r2SCAN with HSE06 band edges run on Cd2GeP4 [Pnma], Cd vacancy (remark: further charges may be stable) finished: (0/1-) CTL above the VBM = 0.04 eV, (0/1-) CTL below the CBM = 1.22 eV, (1-/2-) CTL above the VBM = 0.16 eV, (1-/2-) CTL below the CBM = 1.10 eV
r2SCAN with HSE06 band edges run on double perovskite La2MgPtO6, fluorine on the oxygen site, Wyck. 4e, frac. coords [0.34, 0.21, 0.04] finished: (1+/0) CTL above the VBM = 2.09 eV, (1+/0) CTL below the CBM = 1.81 eV, (0/1-) CTL above the VBM = 2.65 eV, (0/1-) CTL below the CBM = 1.25 eV
HSE06 hybrid DFT run on cesium praseodymium sulfide (CsPrS2) [R-3m], chlorine on the sulfur site (remark: further charges may be stable; 4f levels left out) finished: (1+/0) CTL above the VBM = 2.96 eV, (1+/0) CTL below the CBM = 0.04 eV
r2SCAN meta-GGA run on rutile germanium oxide [P42/mnm], fluorine–vacancy defect pair (F_O–Vac_Ge) (remark: F_O–v_Ge can rearrange into a lower defect) finished: (2-/3-) CTL above the VBM = 1.00 eV
r2SCAN with HSE06 band edges run on marcasite FeTe2 [Pnnm], Fe vacancy (remark: further charges may be stable) finished: (1-/2-) CTL above the VBM = 0.48 eV, (1-/2-) CTL below the CBM = 0.61 eV
DD-RSH-CAM run on Mg2AsN3 [Cmc21], lithium on the magnesium site (remark: further charges may be stable) finished: (0/1-) CTL above the VBM = 1.52 eV, (0/1-) CTL below the CBM = 3.43 eV
HSE06 hybrid DFT run on HfSiO4 [I41/amd], P on Si's site next to a vacancy of O finished: (3+/1+) CTL above the VBM = 2.35 eV, (3+/1+) CTL below the CBM = 4.89 eV, (1+/1-) CTL above the VBM = 5.75 eV, (1+/1-) CTL below the CBM = 1.49 eV, (1-/3-) CTL above the VBM = 5.89 eV, (1-/3-) CTL below the CBM = 1.35 eV
HSE06 hybrid DFT run on ordered Cd0.75Zn0.25Te [P-43m], aluminum on the zinc site finished: (1+/0) CTL above the VBM = 1.70 eV, (1+/0) CTL below the CBM = 0.01 eV
DD-RSH-CAM run on Ba2Y(CO3)2F3 [Pbcn], antisite fluorine on the oxygen sublattice, on the 8d position, fractional coordinates 0.09, 0.48, 0.89 (remark: further charges may be stable) finished: (1+/1-) CTL above the VBM = 5.96 eV, (1+/1-) CTL below the CBM = 4.17 eV
HSE06 hybrid DFT run on monoclinic HfO2 [P21/c], Mg on Hf's site next to Sr on Hf's site (remark: the host may rearrange around Mg_Hf–Sr_Hf(0); the host may rearrange around Mg_Hf–Sr_Hf(-2)) finished: (0/2-) CTL above the VBM = 1.20 eV, (0/2-) CTL below the CBM = 4.49 eV
HSE06 hybrid DFT run on sodium gold antimonide (Na2AuSb) [Cmcm], interstitial gold finished: (1+/0) CTL above the VBM = 0.67 eV, (1+/0) CTL below the CBM = 0.00 eV
DD-RSH-CAM run on lanthanum oxysulfate [C2/c], carbon on the oxygen site, crystallographic site 8f, atomic coordinates (0.09, 0.37, 0.79) (remark: further charges may be stable) finished: (4+/2+) CTL above the VBM = 3.19 eV, (4+/2+) CTL below the CBM = 5.36 eV, (2+/1-) CTL above the VBM = 4.31 eV, (2+/1-) CTL below the CBM = 4.24 eV, (1-/2-) CTL above the VBM = 4.77 eV, (1-/2-) CTL below the CBM = 3.78 eV